InGa2As3 (space group Cc, No. 9), Mg_{In} by r2SCAN+rVV10 with HSE06 band edges -> acceptor ionization energy (0/−) 0.02 eV, (0/−) defect level below the bottom of the conduction band 0.99 eV
(210)-oriented Ti3NbN4 surface (space group Pm-3m, No. 221), terminated by TiNbN2 over Ti2N2 by DFT (r2SCAN) -> WF 3.0 eV
BiSb7Te12 (space group C2/m, No. 12) by r2SCAN+rVV10 -> single-layer thickness (outermost atoms, center to center) 7.46 angstrom, monolayer strain on release from the crystal -0.5 %, interlayer d-spacing of the bulk 10.35 angstrom, d_min (interlayer, atom to atom) 3.82 angstrom
(110)-oriented PuOsB4 surface (space group Cmmm, No. 65), terminated by 2 B over Pu by DFT (r2SCAN) -> directionally averaged tensile surface stress 1.6 N/m
(101)-oriented ordered Mg0.5Zn0.5Se surface (space group I-42d, No. 122), terminated by a half-occupied layer of Se over Zn, from the bulk band edges by r2SCAN+rVV10 -> electron affinity 4.4 eV
Fe2CoGe (space group F-43m, No. 216), neutral v_{Ge}, μ_Ge at the Ge-rich limit by DFT (r2SCAN) (remark: ends as Fe on Ge's site beside a vacancy of Fe) -> unrelaxed E_form 2.88 eV, Δμ_tot 3.2 Bohr magnetons
Bi2ZnZrO6 (space group R3, No. 146), Cr_{Zr} by r2SCAN with HSE06 band edges -> (−/4−) defect level above the top of the valence band 3.87 eV, (−/4−) defect level below the bottom of the conduction band 0.39 eV
MnIr5 (space group P2/m), (100) surface, ending in half a plane of Mn over Ir by DFT (r2SCAN) -> surface energy σ 2.8 J/m²
skutterudite Co2Ge3S3 (space group R-3), Co vacancy, site 18f at 0.0 0.5 0.76 by r2SCAN with HSE06 band edges (remark: further charges may be stable) -> unpaired electron count at charge 0 1
Y4Co2InGe4 (space group C2/m), (010) surface, ending in Y4Co2InGe4 over Y4Co2InGe4 by DFT (r2SCAN) -> surface energy σ 1.6 J/m²
(010)-oriented chromous chloride surface (space group Pnnm, No. 58), terminated by Cl over Cr by r2SCAN+U -> surface energy σ 0.1 J/m²
alpha-gallium(III) nitride, Si_{N} by r2SCAN with HSE06 band edges -> unpaired electron count at charge +3 0.00, unpaired electron count at charge +2 3, unpaired electron count at charge +1 2, unpaired electron count at charge 0 1, unpaired electron count at charge -1 0.00
zinc-blende cadmium telluride, chromium interstitial migration, singly positive, unpaired electrons: 5 by RPA+ on HSE06's orbitals (remark: The lowest form's or the saddle's largest moves, in the smaller cell and then in HSE06, add up to over 0.8 Å, so HSE06's value is less sure; this method missed its lab check) -> ΔEm for three-dimensional migration 0.24 eV
(100)-oriented Ba2ZnMoO6 surface (space group Fm-3m, No. 225), terminated by a half-occupied layer of Ba over O by DFT (r2SCAN) -> energy of filled surface states above the top of the valence band 0.23 eV, directionally averaged tensile surface stress 0.5 N/m
(100)-oriented ZnInGaSe4 surface (space group I-4, No. 82), terminated by 2 Se over ZnInGa by r2SCAN+rVV10 -> energy of filled surface states above the top of the valence band 0.53 eV, directionally averaged tensile surface stress 0.2 N/m
θ-Al2O3 (space group C2/m), N on O's site next to a vacancy of Al by DFT (r2SCAN) (remark: N_O–v_Al(+2) can rearrange into a lower defect; N_O–v_Al can rearrange into a lower defect) -> (3+/2+) defect level above the top of the valence band 0.48 eV, (2+/+) defect level above the top of the valence band 0.79 eV